Relaxed structures from a DFT study of these cases:
- an O vacancy with 2 N in place of 2 O beside it near the interface of amorphous HfO2 on amorphous SiO2
- an O vacancy near the interface of amorphous HfO2 on amorphous SiO2

They can include metastable forms and reference structures, such as a clean host or a free molecule. Learned potentials proposed many of the starting structures, and made any amorphous part.

A periodic cell (Hf40N2O147Si35, charge -3, net moment 1 μB), relaxed in r2SCAN:
224
Lattice="11 0 0 0 11 0 0 0 24.3671" pbc="T T T"
O 7.002 3.689 0.033
Si 7.973 2.387 0.186
Hf 3.339 10.808 0.171
Hf 8.071 7.293 0.307
O 1.334 3.187 0.524
O 0.819 8.769 0.587
O 6.988 1.278 0.896
Hf 4.325 7.636 0.888
O 9.319 2.766 1.045
Hf 10.63 4.561 1.131
O 1.644 0.32 1.152
O 6.234 8.017 1.214
O 8.813 5.567 1.25
O 9.07 8.795 1.364
Hf 10.799 10.464 1.411
Hf 7.257 10.117 1.455
O 3.963 0.956 1.829
O 3.466 9.315 1.851
O 8.963 0.19 1.977
Hf 2.175 2.077 2.127
O 0.662 5.859 2.26
O 3.458 6.732 2.45
O 4.162 3.429 2.524
Hf 5.652 2.017 2.7
O 0.123 1.33 2.807
O 7.378 3.084 2.934
O 5.831 10.829 2.907
O 0.196 9.166 2.989
Hf 9.21 1.926 3.121
O 9.822 4.135 3.231
Hf 7.966 5.116 3.203
Hf 1.622 7.649 3.199
O 7.522 9.142 3.265
O 1.441 3.412 3.418
Hf 9.309 8.286 3.376
Hf 3.749 10.471 3.485
O 6.028 5.535 3.633
Hf 4.069 5.142 3.683
O 2.494 0.965 3.917
Hf 0.398 5 4.33
O 8.161 0.625 4.361
O 10.943 7.125 4.38
O 2.778 8.771 4.421
O 8.387 6.688 4.48
O 5.311 1.713 4.606
O 2.211 5.986 4.554
Hf 6.689 10.085 4.841
Hf 1.139 1.967 5.072
O 10.03 2.304 5.147
O 4.703 10.181 5.201
O 3.891 3.895 5.282
O 9.23 9.127 5.326
O 7.672 4.432 5.492
O 6.17 8.17 5.452
O 4.504 6.296 5.562
O 0.304 0.143 5.738
O 1.3 3.895 5.808
Hf 6.59 6.207 5.796
O 10.203 5.309 6.019
Hf 9.223 0.304 6.065
Hf 4.151 8.37 6.127
Hf 9.832 7.328 6.189
Hf 4.443 2.223 6.357
O 2.436 1.642 6.616
Hf 9.14 3.611 6.604
Hf 2.776 5.166 6.572
O 7.296 10.65 6.686
O 8.412 1.816 7.13
O 8.105 6.861 7.114
O 0.453 8.073 7.14
Hf 0.828 10.101 7.334
O 3.129 7.051 7.391
O 2.78 9.744 7.35
O 4.902 0.553 7.503
O 5.958 2.857 7.564
O 9.786 10.357 7.805
O 0.006 3.07 7.938
O 3.463 3.67 7.858
O 5.087 8.734 7.882
O 1.264 5.521 7.986
O 5.919 5.815 7.964
Hf 6.786 0.993 8.183
O 8.793 4.238 8.492
Hf 1.843 2.311 8.597
O 0.873 0.513 8.777
Hf 1.695 7.403 8.789
Hf 4.059 10.328 8.926
Hf 7.818 6.042 8.964
Hf 5.105 4.044 9.229
Hf 10.877 4.624 9.241
O 9.795 6.504 9.28
Hf 4.902 7.336 9.375
O 3.364 1.259 9.466
O 8.411 1.156 9.645
O 0.446 8.966 9.588
O 6.13 10.457 9.553
O 3.206 8.489 9.657
Hf 10.087 10.869 9.786
N 3.893 5.673 9.916
O 6.946 7.587 9.854
O 5.923 2.24 10.091
O 6.876 4.644 10.188
N 1.399 3.533 10.274
O 1.067 6.304 10.456
Hf 7.97 2.945 10.576
O 9.081 9.296 10.682
O 9.791 3.761 10.921
Hf 10.44 7.669 10.875
Hf 7.066 9.372 10.95
O 10.724 0.957 11.243
O 3.89 10.635 11.246
Hf 4.197 1.784 11.311
Hf 2.685 4.979 11.322
O 5.133 8.387 11.305
Hf 0.28 2.723 11.883
O 8.963 6.661 11.893
Si 4.169 9.363 12.188
O 7.256 10.899 12.17
O 2.434 2.008 12.366
O 7.812 2.453 12.447
O 0.369 7.81 12.593
O 5.372 1.632 12.893
Si 6.928 1.22 13.027
O 3.459 5.811 13.034
O 7.24 8.237 12.975
O 2.909 8.718 12.989
O 0.881 4.371 13.09
Si 8.373 7.082 13.302
O 5.158 9.771 13.453
Si 1.886 1.494 13.83
O 0.354 1.9 13.794
O 2.105 10.922 14.011
O 7.668 5.886 14.138
Si 0.04 7.615 14.141
Si 6.126 8.678 14.126
O 9.431 7.825 14.294
Si 2.299 9.383 14.345
Si 4.296 6.029 14.365
O 5.327 7.312 14.385
O 9.589 4.189 14.474
Si 0.189 4.604 14.532
O 7.357 0.934 14.575
O 5.074 4.627 14.673
O 0.374 6.193 14.813
O 2.798 2.231 14.939
O 0.926 8.738 14.896
Si 8.327 4.868 15.216
O 7.007 9.379 15.3
O 3.342 9.256 15.586
Si 7.596 10.86 15.728
O 3.498 6.32 15.783
O 0.677 3.914 15.927
O 7.202 3.875 15.858
Si 5.583 3.928 16.036
O 9.145 10.912 16.25
O 4.963 2.456 16.325
Si 3.412 2.013 16.4
O 8.92 5.731 16.451
O 3.179 0.509 16.907
O 0.296 1.403 16.865
O 6.75 0.273 17.042
Si 3.346 9.93 17.043
Si 0.898 2.911 17.158
Si 4.266 6.251 17.21
O 5.001 4.796 17.3
Si 9.979 0.633 17.444
O 2.498 2.879 17.427
O 5.533 7.256 17.38
O 4.75 9.711 17.755
Si 8.947 5.768 18.049
O 2.302 9.183 18.028
O 9.127 1.778 18.244
Si 6.133 10.353 18.192
O 3.213 6.66 18.371
O 0.188 3.385 18.545
O 10.292 6.498 18.542
O 7.045 9.062 18.549
O 7.739 6.594 18.646
O 10.345 10.543 18.591
O 8.747 4.299 18.669
Si 6.485 7.544 18.657
Si 9.684 3.067 19.067
Si 2.593 7.989 19.095
O 5.926 0.254 19.497
O 1.228 7.603 19.791
Si 10.69 7.215 19.933
O 5.771 7.211 20.061
Si 9.862 10.19 20.107
O 9.86 8.58 20.234
O 3.573 8.517 20.285
O 8.379 10.755 20.401
Si 6.98 0.503 20.685
O 9.625 2.867 20.677
O 7.165 2.093 20.791
O 10.479 6.163 21.142
Si 4.639 7.625 21.133
O 10.853 10.905 21.166
Si 8.311 2.863 21.636
O 3.853 6.322 21.675
O 7.787 4.346 21.981
O 6.314 10.943 22.027
O 5.386 8.494 22.284
Si 0.393 0.333 22.635
O 0.957 1.871 22.564
O 5.202 4.303 22.613
O 1.021 7.525 22.643
O 2.609 4.099 22.718
Si 10.69 6.541 22.719
Si 3.849 5.172 22.846
O 1.688 10.28 22.907
O 8.508 2.051 23.03
Si 6.16 9.709 23.038
Si 6.684 4.681 23.145
O 9.438 7.351 23.26
Si 2.037 2.748 23.437
O 6.773 6.201 23.581
Si 1.577 8.71 23.562
O 10.921 5.253 23.666
O 10.412 0.039 23.849
O 3.22 1.696 23.78
O 3.184 8.656 23.818
O 7.533 9.323 23.776
O 3.893 5.952 24.247
O 5.301 10.258 24.313

A periodic cell (Hf40N2O147Si35, charge -2), relaxed in r2SCAN:
224
Lattice="11 0 0 0 11 0 0 0 24.3671" pbc="T T T"
O 6.989 3.698 0.041
Si 7.947 2.381 0.179
Hf 8.043 7.336 0.193
Hf 3.321 10.803 0.181
O 1.234 3.235 0.546
O 0.782 8.764 0.568
O 6.972 1.272 0.905
Hf 4.322 7.638 0.888
O 9.272 2.805 1.051
O 1.639 0.298 1.17
Hf 10.577 4.601 1.162
O 6.245 8.001 1.219
O 9.031 8.712 1.41
Hf 10.804 10.457 1.396
O 8.724 5.805 1.491
Hf 7.242 10.091 1.486
O 3.957 0.925 1.843
O 3.438 9.303 1.86
O 8.959 0.156 1.961
Hf 2.176 2.084 2.098
O 0.657 5.849 2.264
O 3.457 6.731 2.448
O 4.144 3.409 2.511
Hf 5.625 1.983 2.694
O 0.117 1.32 2.776
O 5.823 10.806 2.913
O 7.367 3.014 2.975
O 0.209 9.171 2.989
Hf 9.226 1.885 3.114
O 9.827 4.099 3.217
Hf 1.646 7.656 3.208
Hf 7.916 4.975 3.292
O 7.534 9.141 3.301
O 1.452 3.401 3.419
Hf 9.347 8.31 3.425
Hf 3.73 10.464 3.497
O 6.007 5.519 3.638
Hf 4.045 5.122 3.677
O 2.483 0.968 3.9
Hf 0.407 4.989 4.321
O 8.408 6.691 4.321
O 8.184 0.595 4.363
O 10.961 7.131 4.386
O 2.768 8.771 4.439
O 2.212 5.982 4.545
O 5.301 1.692 4.603
Hf 6.677 10.098 4.858
Hf 1.157 1.965 5.08
O 10.043 2.295 5.141
O 4.693 10.179 5.209
O 3.898 3.895 5.281
O 9.297 9.122 5.312
O 7.711 4.454 5.449
O 6.176 8.17 5.461
O 4.492 6.305 5.559
O 0.319 0.147 5.753
O 1.306 3.9 5.805
Hf 6.564 6.221 5.804
O 10.21 5.318 5.997
Hf 9.238 0.31 6.077
Hf 9.893 7.32 6.218
Hf 4.146 8.379 6.151
Hf 4.45 2.224 6.365
O 2.447 1.647 6.619
Hf 9.183 3.604 6.622
Hf 2.78 5.17 6.581
O 7.312 10.65 6.69
O 8.415 1.828 7.121
O 8.124 6.867 7.06
O 0.488 8.078 7.147
O 3.144 7.05 7.409
O 2.792 9.752 7.358
Hf 0.842 10.114 7.361
O 4.915 0.559 7.505
O 5.966 2.868 7.56
O 9.792 10.354 7.808
O 0.001 3.089 7.922
O 3.47 3.677 7.857
O 5.936 5.832 7.923
O 5.097 8.744 7.887
O 1.265 5.529 7.977
Hf 6.793 1.005 8.193
O 8.802 4.262 8.477
Hf 1.85 2.325 8.611
O 0.867 0.538 8.785
Hf 1.71 7.405 8.811
Hf 7.825 6.065 8.936
Hf 4.076 10.339 8.94
Hf 5.108 4.045 9.237
Hf 10.88 4.641 9.247
O 9.806 6.532 9.239
Hf 4.907 7.346 9.382
O 3.368 1.268 9.463
O 8.421 1.183 9.642
O 0.462 8.976 9.583
O 6.144 10.47 9.556
O 3.217 8.5 9.663
O 6.955 7.603 9.831
Hf 10.084 10.891 9.797
N 3.898 5.679 9.916
O 5.93 2.249 10.089
O 6.883 4.665 10.162
N 1.397 3.541 10.273
O 1.061 6.298 10.452
Hf 7.968 2.963 10.588
O 9.089 9.309 10.68
O 9.792 3.777 10.915
Hf 10.437 7.681 10.869
Hf 7.074 9.377 10.961
O 3.906 10.642 11.24
O 10.722 0.972 11.252
Hf 4.197 1.788 11.323
Hf 2.691 4.984 11.332
O 5.142 8.392 11.295
Hf 0.278 2.738 11.896
O 8.953 6.667 11.857
Si 4.176 9.364 12.185
O 7.269 10.914 12.163
O 2.437 2.029 12.365
O 7.814 2.467 12.453
O 0.371 7.791 12.581
O 5.38 1.638 12.891
Si 6.936 1.226 13.033
O 3.469 5.811 13.036
O 7.243 8.236 12.963
O 2.911 8.719 12.971
O 0.887 4.381 13.096
Si 8.371 7.07 13.279
O 5.169 9.77 13.444
Si 1.891 1.499 13.83
O 0.359 1.906 13.794
O 2.116 10.926 13.976
O 7.668 5.867 14.102
Si 0.042 7.611 14.133
Si 6.135 8.676 14.124
O 9.431 7.804 14.272
Si 2.294 9.387 14.326
Si 4.308 6.026 14.371
O 5.338 7.31 14.382
O 9.603 4.202 14.487
Si 0.203 4.613 14.548
O 7.363 0.934 14.577
O 5.08 4.619 14.67
O 0.392 6.202 14.824
O 2.804 2.223 14.941
O 0.914 8.756 14.87
Si 8.324 4.873 15.208
O 7.02 9.378 15.292
O 3.334 9.253 15.567
Si 7.609 10.857 15.728
O 7.211 3.866 15.844
O 3.52 6.319 15.792
O 0.691 3.916 15.938
Si 5.592 3.912 16.03
O 9.159 10.91 16.241
O 4.977 2.438 16.312
Si 3.425 2 16.401
O 8.879 5.765 16.442
O 3.194 0.496 16.907
O 0.308 1.399 16.863
O 6.767 0.26 17.047
Si 3.355 9.915 17.029
Si 0.914 2.904 17.164
Si 4.29 6.232 17.218
O 5.007 4.769 17.299
Si 9.991 0.628 17.438
O 2.514 2.867 17.43
O 5.573 7.216 17.394
O 4.768 9.675 17.717
Si 8.955 5.769 18.04
O 2.316 9.17 18.021
O 9.138 1.766 18.245
Si 6.14 10.325 18.18
O 3.243 6.652 18.381
O 10.315 6.49 18.512
O 7.061 9.044 18.548
O 0.207 3.367 18.557
O 8.77 4.29 18.637
O 10.349 10.536 18.587
O 7.774 6.584 18.705
Si 6.51 7.524 18.676
Si 9.695 3.059 19.06
Si 2.61 7.98 19.09
O 5.914 0.211 19.495
O 1.248 7.586 19.789
Si 10.706 7.205 19.904
O 5.785 7.21 20.082
Si 9.864 10.178 20.098
O 9.88 8.568 20.223
O 3.581 8.517 20.288
O 8.375 10.727 20.408
Si 6.973 0.476 20.672
O 9.614 2.866 20.675
O 7.157 2.065 20.773
O 10.485 6.15 21.118
Si 4.64 7.622 21.136
O 10.847 10.903 21.165
Si 8.293 2.844 21.619
O 3.847 6.323 21.684
O 7.745 4.319 21.964
O 6.302 10.943 22.03
O 5.378 8.484 22.308
Si 0.383 0.339 22.628
O 0.944 1.879 22.574
O 5.158 4.278 22.628
O 1.01 7.51 22.648
Si 10.651 6.568 22.683
O 2.555 4.131 22.751
Si 3.822 5.177 22.854
O 1.683 10.288 22.912
O 8.482 2.046 23.028
Si 6.141 9.716 23.04
Si 6.649 4.652 23.128
O 9.399 7.428 23.157
Si 1.973 2.787 23.473
O 6.768 6.177 23.549
Si 1.561 8.708 23.553
O 10.767 5.311 23.701
O 10.405 0.046 23.848
O 3.165 8.656 23.829
O 7.519 9.334 23.785
O 3.149 1.762 23.916
O 3.892 5.958 24.255
O 5.283 10.247 24.325

A periodic cell (Hf40N2O147Si35, charge -1, net moment 1 μB), relaxed in r2SCAN:
224
Lattice="11 0 0 0 11 0 0 0 24.3671" pbc="T T T"
O 7.014 3.701 0.039
Si 7.972 2.386 0.169
Hf 8.057 7.347 0.165
Hf 3.334 10.788 0.193
O 1.226 3.251 0.545
O 0.8 8.761 0.563
O 7.001 1.276 0.908
Hf 4.341 7.627 0.885
O 9.292 2.813 1.051
O 1.66 0.287 1.205
Hf 10.605 4.612 1.151
O 6.26 8.006 1.205
O 9.055 8.723 1.39
Hf 10.826 10.448 1.386
O 8.736 5.832 1.496
Hf 7.265 10.093 1.47
O 3.991 0.913 1.848
O 3.45 9.295 1.869
O 8.988 0.157 1.96
Hf 2.22 2.095 2.069
O 0.682 5.86 2.263
O 4.174 3.404 2.501
O 3.477 6.725 2.456
Hf 5.654 1.974 2.682
O 0.147 1.353 2.806
O 5.848 10.794 2.913
O 7.382 3.027 2.971
O 0.225 9.167 2.987
Hf 9.245 1.893 3.093
O 9.844 4.115 3.211
Hf 1.668 7.663 3.206
Hf 7.933 4.983 3.259
O 7.548 9.12 3.279
O 1.499 3.426 3.403
Hf 9.364 8.296 3.395
Hf 3.753 10.465 3.498
O 6.019 5.519 3.649
Hf 4.056 5.111 3.667
O 2.522 0.985 3.893
O 8.184 0.601 4.345
Hf 0.427 4.996 4.311
O 8.414 6.685 4.333
O 10.97 7.129 4.374
O 2.784 8.767 4.457
O 5.317 1.68 4.596
O 2.231 5.987 4.561
Hf 6.704 10.08 4.834
Hf 1.164 1.975 5.03
O 10.048 2.304 5.132
O 4.719 10.163 5.212
O 3.913 3.887 5.283
O 9.288 9.122 5.284
O 7.716 4.444 5.446
O 6.192 8.159 5.462
O 4.505 6.296 5.574
O 0.322 0.153 5.688
O 1.316 3.893 5.802
Hf 6.582 6.207 5.778
Hf 9.246 0.328 6.044
O 10.224 5.321 5.989
Hf 9.881 7.322 6.189
Hf 4.173 8.364 6.152
Hf 4.453 2.197 6.338
O 2.447 1.626 6.605
Hf 9.182 3.613 6.591
Hf 2.797 5.161 6.573
O 7.326 10.648 6.678
O 8.436 1.828 7.117
O 8.125 6.858 7.063
O 0.488 8.106 7.104
Hf 0.856 10.15 7.294
O 2.792 9.692 7.374
O 4.912 0.543 7.506
O 5.986 2.841 7.535
O 3.224 7.008 7.483
O 9.819 10.361 7.769
O 0.038 3.085 7.936
O 3.49 3.668 7.861
O 5.954 5.757 7.943
O 5.114 8.732 7.905
O 1.272 5.561 7.968
Hf 6.812 0.972 8.164
O 8.849 4.285 8.45
Hf 1.871 2.316 8.585
O 0.887 0.533 8.747
Hf 1.686 7.459 8.742
Hf 7.868 6.077 8.947
Hf 4.087 10.312 8.932
Hf 5.198 4.056 9.156
Hf 10.903 4.635 9.223
O 9.854 6.542 9.241
Hf 4.884 7.304 9.389
O 3.379 1.257 9.475
O 8.41 1.17 9.629
O 0.451 9.006 9.577
O 6.137 10.483 9.568
O 3.209 8.466 9.683
O 6.934 7.599 9.806
Hf 10.103 10.875 9.759
N 3.996 5.572 10.019
O 5.894 2.306 10.124
O 6.953 4.65 10.148
N 1.475 3.573 10.27
O 1.118 6.358 10.451
Hf 8.004 2.942 10.595
O 9.085 9.31 10.658
O 9.834 3.758 10.891
Hf 10.439 7.712 10.87
Hf 7.072 9.362 10.96
O 10.747 0.977 11.199
Hf 4.212 1.683 11.342
O 5.137 8.37 11.292
O 3.918 10.618 11.262
Hf 2.572 5.141 11.358
O 8.952 6.676 11.824
Hf 0.327 2.722 11.87
Si 4.186 9.33 12.206
O 7.289 10.898 12.154
O 2.462 1.99 12.356
O 7.828 2.453 12.454
O 0.382 7.781 12.576
O 5.402 1.595 12.897
Si 6.968 1.202 13.04
O 7.246 8.223 12.954
O 2.913 8.705 12.983
O 0.916 4.4 13.052
O 3.436 5.852 13.058
Si 8.376 7.056 13.26
O 5.187 9.751 13.446
Si 1.903 1.482 13.83
O 0.38 1.927 13.767
O 2.086 10.906 13.967
O 7.682 5.846 14.073
Si 0.047 7.6 14.132
Si 6.154 8.661 14.134
O 9.436 7.788 14.252
Si 2.293 9.376 14.339
O 9.623 4.194 14.442
Si 4.303 6.03 14.386
O 5.352 7.298 14.387
Si 0.221 4.601 14.519
O 7.404 0.911 14.574
O 5.065 4.611 14.652
O 0.407 6.187 14.803
O 2.826 2.197 14.93
O 0.915 8.738 14.876
Si 8.342 4.853 15.18
O 7.048 9.362 15.291
O 3.343 9.26 15.566
Si 7.641 10.839 15.734
O 7.219 3.85 15.8
O 3.525 6.321 15.806
O 0.715 3.897 15.897
Si 5.603 3.906 16.009
O 9.19 10.889 16.243
O 4.992 2.431 16.297
Si 3.441 1.993 16.4
O 8.904 5.733 16.419
O 0.328 1.397 16.846
O 3.199 0.494 16.914
O 6.792 0.254 17.041
Si 3.369 9.914 17.035
Si 0.929 2.904 17.144
Si 4.304 6.224 17.228
O 5.037 4.768 17.282
Si 10.018 0.622 17.436
O 2.529 2.876 17.41
O 5.572 7.224 17.401
O 4.788 9.684 17.712
Si 8.968 5.757 18.02
O 2.337 9.151 18.018
O 9.159 1.76 18.235
Si 6.16 10.327 18.179
O 3.256 6.627 18.395
O 0.216 3.379 18.527
O 10.326 6.48 18.497
O 8.773 4.283 18.628
O 7.075 9.044 18.55
O 10.384 10.538 18.59
O 7.785 6.582 18.667
Si 6.525 7.525 18.673
Si 9.71 3.058 19.045
Si 2.626 7.964 19.091
O 5.938 0.22 19.489
O 1.258 7.579 19.785
Si 10.716 7.198 19.888
O 5.814 7.205 20.086
Si 9.886 10.173 20.094
O 9.892 8.562 20.209
O 3.6 8.506 20.285
O 8.402 10.732 20.407
Si 6.998 0.481 20.665
O 9.641 2.868 20.662
O 7.182 2.07 20.77
O 10.497 6.148 21.107
Si 4.663 7.618 21.133
O 10.875 10.886 21.169
Si 8.322 2.847 21.61
O 3.873 6.322 21.692
O 7.773 4.321 21.961
O 6.321 10.95 22.022
O 5.392 8.488 22.307
Si 0.411 0.339 22.623
O 0.977 1.878 22.569
O 5.18 4.27 22.627
O 1.029 7.514 22.637
Si 10.666 6.577 22.667
O 2.575 4.131 22.756
Si 3.848 5.172 22.854
O 1.715 10.293 22.923
O 8.512 2.05 23.023
Si 6.152 9.725 23.03
Si 6.672 4.649 23.119
O 9.417 7.444 23.138
Si 1.979 2.799 23.479
O 6.787 6.175 23.541
Si 1.582 8.705 23.548
O 10.777 5.328 23.698
O 10.437 0.055 23.849
O 3.184 8.648 23.836
O 7.531 9.344 23.778
O 3.137 1.787 23.999
O 3.918 5.946 24.262
O 5.298 10.261 24.318

A periodic cell (Hf40N2O147Si35), relaxed in r2SCAN:
224
Lattice="11 0 0 0 11 0 0 0 24.3671" pbc="T T T"
O 7 3.697 0.064
Hf 8.053 7.356 0.142
Si 7.965 2.384 0.173
Hf 3.307 10.786 0.188
O 1.211 3.252 0.544
O 0.751 8.748 0.522
O 6.997 1.266 0.918
Hf 4.337 7.635 0.887
O 9.291 2.819 1.051
Hf 10.622 4.629 1.137
O 1.636 0.27 1.218
O 6.258 8.016 1.235
Hf 10.809 10.414 1.347
O 8.748 5.81 1.439
O 9.038 8.712 1.411
Hf 7.259 10.082 1.481
O 3.967 0.905 1.847
O 3.394 9.271 1.899
O 9.002 0.157 1.964
Hf 2.196 2.092 2.062
O 0.678 5.892 2.28
O 4.183 3.395 2.489
O 3.472 6.722 2.462
Hf 5.649 1.959 2.654
O 0.173 1.408 2.832
O 7.377 3.013 2.946
O 5.815 10.786 2.903
O 0.233 9.159 2.983
Hf 9.264 1.896 3.083
O 9.843 4.138 3.206
Hf 7.927 4.951 3.15
Hf 1.675 7.661 3.213
O 7.571 9.187 3.323
O 1.531 3.467 3.397
Hf 9.37 8.32 3.424
Hf 3.728 10.469 3.497
Hf 4.04 5.088 3.639
O 6.005 5.533 3.566
O 2.534 1.008 3.906
Hf 0.429 5.015 4.321
O 8.343 6.692 4.261
O 8.202 0.623 4.357
O 10.948 7.134 4.415
O 2.783 8.757 4.507
O 5.369 1.653 4.595
O 2.245 6.007 4.58
Hf 6.672 10.179 4.832
Hf 1.163 2.009 5.024
O 10.046 2.336 5.131
O 4.672 10.203 5.241
O 3.939 3.889 5.281
O 9.303 9.088 5.335
O 7.675 4.445 5.371
O 6.174 8.24 5.426
O 4.556 6.317 5.591
Hf 6.642 6.292 5.559
O 0.322 0.177 5.651
O 1.344 3.915 5.801
O 10.2 5.321 5.981
Hf 9.249 0.344 6.064
Hf 4.173 8.387 6.141
Hf 4.468 2.184 6.314
Hf 9.881 7.321 6.252
Hf 9.111 3.638 6.536
O 2.454 1.619 6.609
Hf 2.835 5.166 6.578
O 7.337 10.661 6.683
O 8.458 1.834 7.149
O 8.048 6.757 7.063
O 0.51 8.139 7.099
Hf 0.905 10.193 7.241
O 6.002 2.833 7.491
O 2.808 9.604 7.457
O 4.902 0.564 7.558
O 3.392 6.946 7.64
O 9.891 10.351 7.761
O 0.058 3.083 7.893
O 3.501 3.714 7.885
O 1.286 5.619 7.92
O 5.194 8.818 7.891
Hf 6.831 0.978 8.204
O 5.783 5.785 8.335
O 8.864 4.319 8.394
Hf 1.871 2.342 8.591
Hf 1.733 7.52 8.72
O 0.966 0.513 8.754
Hf 7.883 6.046 9.033
Hf 4.086 10.434 9.037
Hf 5.266 3.932 9.19
Hf 10.911 4.617 9.165
O 9.894 6.551 9.237
Hf 5.019 7.489 9.252
O 3.42 1.372 9.512
O 8.477 1.078 9.633
O 0.49 8.992 9.623
O 6.147 10.475 9.573
O 7.019 7.704 9.743
O 3.272 8.445 9.733
Hf 10.168 10.822 9.761
O 6.044 2.195 10.024
O 7.032 4.586 10.198
N 1.342 3.536 10.276
O 1.304 6.342 10.402
Hf 8.024 2.853 10.631
O 9.158 9.3 10.73
N 4.04 4.059 10.829
O 9.794 3.78 10.869
Hf 10.479 7.679 10.874
Hf 7.127 9.418 10.994
O 10.775 0.922 11.225
O 3.973 10.73 11.246
O 5.198 8.438 11.268
Hf 4.162 1.974 11.376
Hf 2.385 5.026 11.613
O 8.912 6.681 11.754
Hf 0.22 2.687 11.86
Si 4.226 9.421 12.165
O 7.294 10.955 12.174
O 2.393 2.038 12.385
O 7.887 2.458 12.508
O 0.46 7.527 12.556
O 5.412 1.71 12.873
O 2.923 8.809 12.907
O 7.267 8.251 12.952
Si 6.947 1.247 13.073
O 0.946 4.397 13.067
O 3.367 5.972 13.107
Si 8.375 7.051 13.215
O 5.214 9.794 13.433
O 0.317 2.005 13.801
Si 1.831 1.51 13.853
O 7.679 5.846 14.029
O 1.949 10.929 13.958
Si 0.088 7.509 14.116
Si 6.167 8.696 14.13
O 9.481 7.746 14.179
Si 2.279 9.409 14.283
O 9.619 4.201 14.422
Si 4.289 6.094 14.413
O 5.36 7.338 14.386
O 7.341 0.939 14.61
Si 0.216 4.553 14.564
O 5.022 4.653 14.634
O 0.934 8.691 14.796
O 2.786 2.188 14.945
O 0.427 6.13 14.863
Si 8.328 4.865 15.155
O 7.064 9.383 15.291
O 3.333 9.313 15.505
O 7.194 3.865 15.752
O 3.529 6.374 15.839
Si 7.643 10.86 15.75
O 0.692 3.851 15.936
Si 5.58 3.918 15.974
O 4.984 2.434 16.244
O 9.204 10.918 16.213
Si 3.441 1.988 16.401
O 8.877 5.747 16.397
O 3.216 0.494 16.928
O 0.355 1.364 16.886
Si 3.387 9.91 16.999
O 6.833 0.253 17.087
Si 0.944 2.872 17.192
O 5.02 4.752 17.265
Si 4.302 6.215 17.259
Si 10.019 0.608 17.443
O 2.548 2.873 17.426
O 5.576 7.199 17.446
O 4.822 9.666 17.634
Si 8.972 5.756 18.001
O 2.373 9.124 17.98
O 9.17 1.75 18.244
Si 6.165 10.305 18.186
O 3.251 6.595 18.429
O 10.33 6.488 18.472
O 0.238 3.348 18.574
O 8.801 4.272 18.587
O 7.076 9.025 18.576
O 10.343 10.501 18.584
O 7.794 6.558 18.688
Si 6.536 7.504 18.708
Si 9.714 3.049 19.054
Si 2.63 7.957 19.084
O 5.903 0.18 19.504
O 1.245 7.616 19.767
Si 10.71 7.202 19.869
O 5.832 7.19 20.127
Si 9.854 10.157 20.095
O 9.865 8.547 20.22
O 3.609 8.5 20.276
O 8.374 10.722 20.426
Si 6.966 0.468 20.674
O 9.608 2.873 20.67
O 7.15 2.058 20.773
O 10.504 6.139 21.085
Si 4.658 7.611 21.142
O 10.855 10.882 21.155
Si 8.288 2.841 21.61
O 3.858 6.322 21.703
O 7.743 4.314 21.977
O 6.291 10.952 22.042
O 5.37 8.481 22.333
Si 0.394 0.342 22.602
O 0.961 1.881 22.559
Si 10.673 6.572 22.641
O 1.03 7.517 22.605
O 5.158 4.266 22.659
O 2.559 4.134 22.764
Si 3.829 5.177 22.866
O 1.701 10.3 22.916
O 8.487 2.045 23.027
Si 6.128 9.724 23.043
Si 6.651 4.644 23.14
O 9.417 7.428 23.126
Si 1.96 2.799 23.472
Si 1.566 8.705 23.524
O 6.766 6.171 23.568
O 10.805 5.335 23.688
O 10.422 0.061 23.834
O 7.517 9.345 23.787
O 3.16 8.658 23.851
O 3.108 1.782 24.008
O 3.897 5.957 24.274
O 5.274 10.241 24.343
